Task: estimate the WC result for Hg3AuSr2 (Imm2, No. 44).
Answer: volume 25.8 Å³/atom

Task: estimate the MS-PBEl result for NbNi7 (Fm-3m) (remark: doubtful).
Answer: volume 11.3 Å³/atom

Task: estimate the r²SCAN+rVV10 result for Al3ReZr3Si2 (P-62m, No. 189).
Answer: volume 17.2 Å³/atom

Q: What does r²SCAN+rVV10 give for SnZrPtSe6 (P-31m, No. 162)?
A: The volume is 24.8 Å³/atom.

Q: What does SevenNet-0 (machine-learned potential) give for Na4KI5 (R-3m)?
A: The volume is 36.8 Å³/atom.

Q: What does DFT-r2SCAN give for Bi2MgLa (I4/mmm, No. 139)?
A: The volume is 30.5 Å³/atom.

Q: What does DFT-HSE06 give for AgAuCdO2 (C2/c)?
A: The volume is 18.6 Å³/atom.

Q: What does HSEsol+SOC give for SnIn2Au4Ca (R-3m, No. 166) (remark: doubtful: it relaxed to a cell whose proportions differ from the given one's by over 8%)?
A: The volume is 21.2 Å³/atom.

Q: What does SevenNet-0 (machine-learned potential) give for TaTiO4 (P2/c, No. 13)?
A: The volume is 11.4 Å³/atom.

Q: What does DFT-PBEsol give for ZrAu3NaTe4 (P-43m, No. 215)?
A: The volume is 30.2 Å³/atom.

Q: What does DFT-PBEsol give for SnMn2ZnO6 (R3, No. 146) (spins ferromagnetic)?
A: The volume is 10.6 Å³/atom.

Q: What does PET-OMat-S (machine-learned potential) give for TaCo2Si2 (I4/mmm, No. 139) (+2.4% biaxial strain in the (100) plane)?
A: The volume is 13.1 Å³/atom.